Calculated properties

According to r2SCAN, FeCu3Al4 (No. 123) has a G-modulus of 73 GPa and an E of 185 GPa. According to r2SCAN, Ba2Bi (I4/mmm) has a G-modulus of 15 GPa and an E of 37 GPa. At the r2SCAN+rVV10 level, Y5Sn3 (No. 193) shows a G-modulus of 50 GPa and an E of 120 GPa. At the r2SCAN+rVV10 level, La2Ni2In (Pbam) shows a G-modulus of 27 GPa and an E of 71 GPa. At the r2SCAN+rVV10 level, ZrMo2O8 (No. 15) shows a G-modulus of 48 GPa and an E of 125 GPa. At the r2SCAN level, SmNi4Si (No. 65) shows a G-modulus of 73 GPa and an E of 191 GPa. According to r2SCAN, Hf5N4 (No. 164) (non-spin-polarized) has a G-modulus of 149 GPa and an E of 372 GPa. According to PBEsol, NdVGe3 (No. 194) has a G-modulus of 74 GPa and an E of 181 GPa. According to r2SCAN, TbNiSi2 (No. 63) has a G-modulus of 74 GPa and an E of 187 GPa. At the r2SCAN level, Pd2ZnSi (No. 63) shows a G-modulus of 46 GPa and an E of 124 GPa. According to r2SCAN, Y4InTe3 (No. 65) has a G-modulus of 31 GPa and an E of 80 GPa. According to r2SCAN+D4, YAsTe (No. 62) has a G-modulus of 47 GPa and an E of 116 GPa. Experimentally, Co0.4Ni0.6 (alloy, Fm-3m) has a Young's modulus of 199.07 GPa (film, electrodeposited). At the r2SCAN level, Co2Ni3 (I4/mmm) shows a G-modulus of 96 GPa and an E of 251 GPa. According to r2SCAN+rVV10, Na2Mn2S3 (No. 15) has a G-modulus of 19 GPa and an E of 50 GPa. According to r2SCAN, CaIrSi2 (No. 63) has a G-modulus of 41 GPa and an E of 110 GPa. According to r2SCAN+U, LiTi2V3O8 (No. 166) has a G-modulus of 68 GPa and an E of 179 GPa. According to r2SCAN, Zr4Re2N (No. 227) has a G-modulus of 82 GPa and an E of 216 GPa. At the r2SCAN level, Ni3PdGe4 (No. 11) shows a G-modulus of 64 GPa and an E of 169 GPa. At the r2SCAN level, SmSnF7 (No. 14) shows a G-modulus of 33 GPa and an E of 81 GPa. According to r2SCAN+rVV10, Cd2GeSe4 (No. 82) has a G-modulus of 18 GPa and an E of 47 GPa. At the r2SCAN level, Zr5Co2 (No. 15) shows a G-modulus of 32 GPa and an E of 88 GPa. According to r2SCAN+D4, Sb4Se3 (No. 166) has a G-modulus of 20 GPa and an E of 50 GPa. According to r2SCAN, Pd8Au2Te (C2/m) has a G-modulus of 33 GPa and an E of 94 GPa. At the PBEsol level, CuSn2 (No. 225) shows a G-modulus of 13 GPa and an E of 36 GPa. According to r2SCAN, Cu2CdSiTeSe3 (Cm) has a G-modulus of 25 GPa and an E of 67 GPa. According to r2SCAN, Ca7FeRu16O48 (P-31m) has a G-modulus of 49 GPa and an E of 130 GPa. At the r2SCAN level, La3AlTe6 (No. 36) shows a G-modulus of 17 GPa and an E of 45 GPa. At the r2SCAN level, Ti5TaC3 (No. 12) shows a G-modulus of 55 GPa and an E of 149 GPa. At the PBEsol level, MoZn7 (No. 225) shows a G-modulus of 51 GPa and an E of 133 GPa. According to r2SCAN, Pr3ScCo8Sb8 (No. 123) has a G-modulus of 38 GPa and an E of 100 GPa. At the PBEsol level, Ca3Ni2Ge3 (No. 63) shows a G-modulus of 35 GPa and an E of 88 GPa. At the r2SCAN+U level, V4Mo2O13 (No. 12) shows a G-modulus of 57 GPa and an E of 153 GPa.